DFT results

compound  case  functional  remark  result
methylated amorphous SiO$_{2}$ as a model for SiOCH, with 2.8 Si–CH$_{3}$ nm⁻² and 1.4 OH nm⁻²  H2O adsorbed on a full inhibitor layer of acetic acid (bound by AcOH + OH* → C2H3O2* + H2O; 0.7 per nm²), surface cell area 1.45 nm²  transition-state theory on r2SCAN+rVV10  this method missed its lab check on layers' densities and losses; one patch of a glass that a learned potential made; the slab may have a lower form  Arrhenius parameter E$_{a}$ of molecular desorption at 250 °C 0.41 eV; lg(A/s⁻¹) for desorption of the undissociated molecule, T = 250 °C 15.2; 150 °C rate constant for desorption as the intact molecule, as log10(k/s⁻¹) 10.3; 250 °C rate constant for desorption as the intact molecule, as log10(k/s⁻¹) 11.3; 350 °C rate constant for desorption as the intact molecule, as log10(k/s⁻¹) 11.9; 450 °C rate constant for desorption as the intact molecule, as log10(k/s⁻¹) 12.3
amorphous HfO$_{2}$ surface with an OH density of 6.7 nm⁻²  methoxo(methyl)bis(methylcyclopentadienyl)hafnium adsorbed on a full inhibitor layer of butanethiol (bound by BuSH + OH* → C4H9S* + H2O; 3.3 per nm²), less one molecule per cell,, surface cell area 1.19 nm²  transition-state theory on r2SCAN+rVV10  not checked against measurements; one patch of a glass that a learned potential made; with estimated vibrations  Arrhenius parameter E$_{a}$ of molecular desorption at 250 °C 0.79 eV; lg(A/s⁻¹) for desorption of the undissociated molecule, T = 250 °C 18.8; 150 °C rate constant for desorption as the intact molecule, as log10(k/s⁻¹) 9.3; 250 °C rate constant for desorption as the intact molecule, as log10(k/s⁻¹) 11.1; 350 °C rate constant for desorption as the intact molecule, as log10(k/s⁻¹) 12.3
TiN (100), bare  (1-ethyl-1,4-cyclohexadiene)(ethylbenzene)ruthenium adsorbed on a full inhibitor layer of bis(dimethylamino)dimethylsilane (bound by SiMe2(NMe2)2 → SiC4H12N* + C2H6N*; 1.1 per nm²), less one molecule per cell,, surface cell area 1.78 nm²  transition-state theory on rev-vdW-DF2//r2SCAN+rVV10  not checked against measurements; with estimated vibrations  Arrhenius parameter E$_{a}$ of molecular desorption at 250 °C 0.96 eV; 150 °C rate constant for desorption as the intact molecule, as log10(k/s⁻¹) 6.9; 250 °C rate constant for desorption as the intact molecule, as log10(k/s⁻¹) 9.1; 350 °C rate constant for desorption as the intact molecule, as log10(k/s⁻¹) 10.5
amorphous TiO$_{2}$ surface with an OH density of 4.1 nm⁻²  H2O adsorbed on a full inhibitor layer of acetylacetone (enol) (bound by Hacac + OH* → C5H7O2* + H2O; 2.0 per nm²), surface cell area 1.46 nm²  transition-state theory on r2SCAN+rVV10  this method missed its lab check on layers' densities and losses; one patch of a glass that a learned potential made  Arrhenius parameter E$_{a}$ of molecular desorption at 250 °C 0.59 eV; lg(A/s⁻¹) for desorption of the undissociated molecule, T = 250 °C 15.8; 150 °C rate constant for desorption as the intact molecule, as log10(k/s⁻¹) 8.8; 250 °C rate constant for desorption as the intact molecule, as log10(k/s⁻¹) 10.2; 350 °C rate constant for desorption as the intact molecule, as log10(k/s⁻¹) 11.1; 450 °C rate constant for desorption as the intact molecule, as log10(k/s⁻¹) 11.7
a-Si$_{3}$N$_{4}$ with 4.3 NH$_{2}$/nm² and 4.3 NH/nm²  aniline adsorbed, surface cell area 1.16 nm²  transition-state theory on ωB97M-V//r2SCAN+rVV10  not checked against measurements; one patch of a glass that a learned potential made; the reference surface relaxed to a lower form; the slab has a lower form  Arrhenius parameter E$_{a}$ of molecular desorption at 250 °C 0.80 eV; 150 °C rate constant for desorption as the intact molecule, as log10(k/s⁻¹) 7.6; 250 °C rate constant for desorption as the intact molecule, as log10(k/s⁻¹) 9.4; 350 °C rate constant for desorption as the intact molecule, as log10(k/s⁻¹) 10.7; 450 °C rate constant for desorption as the intact molecule, as log10(k/s⁻¹) 11.5
m-ZrO$_{2}$($\bar{1}$11) hydroxylated with 4.5 bridging OH nm⁻²  bis(ethylcyclopentadienyl)ruthenium adsorbed on a full inhibitor layer of (dimethylamino)trimethylsilane (bound by SiMe3(NMe2) + H* → SiC3H9* + C2H7N; 3.0 per nm²), less one molecule per cell,, surface cell area 1.33 nm²  transition-state theory on optB88-vdW//r2SCAN+rVV10  not checked against measurements; with estimated vibrations  Arrhenius parameter E$_{a}$ of molecular desorption at 250 °C 1.09 eV; 150 °C rate constant for desorption as the intact molecule, as log10(k/s⁻¹) 5.3; 250 °C rate constant for desorption as the intact molecule, as log10(k/s⁻¹) 7.8; 350 °C rate constant for desorption as the intact molecule, as log10(k/s⁻¹) 9.4
Cu$_{2}$O(100) slab with 5.6 bridge-bonded OH per nm² (native Cu oxide model)  trimethylaluminium adsorbed, surface cell area 1.43 nm²  transition-state theory on r2SCAN+rVV10  not checked against measurements  Arrhenius parameter E$_{a}$ of molecular desorption at 250 °C 1.34 eV; lg(A/s⁻¹) for desorption of the undissociated molecule, T = 250 °C 17.9; 150 °C rate constant for desorption as the intact molecule, as log10(k/s⁻¹) 1.9; 250 °C rate constant for desorption as the intact molecule, as log10(k/s⁻¹) 5.0; 350 °C rate constant for desorption as the intact molecule, as log10(k/s⁻¹) 7.1; 450 °C rate constant for desorption as the intact molecule, as log10(k/s⁻¹) 8.5
bare a-Al$_{2}$O$_{3}$  MoCl5 adsorbed, surface cell area 1.11 nm²  transition-state theory on optB88-vdW//r2SCAN+rVV10  not checked against measurements; one patch of a glass that a learned potential made; the adsorbed molecule has a nearly broken bond  Arrhenius parameter E$_{a}$ of molecular desorption at 250 °C 2.61 eV; 150 °C rate constant for desorption as the intact molecule, as log10(k/s⁻¹) -13.1; 250 °C rate constant for desorption as the intact molecule, as log10(k/s⁻¹) -7.1; 350 °C rate constant for desorption as the intact molecule, as log10(k/s⁻¹) -3.1; 450 °C rate constant for desorption as the intact molecule, as log10(k/s⁻¹) -0.2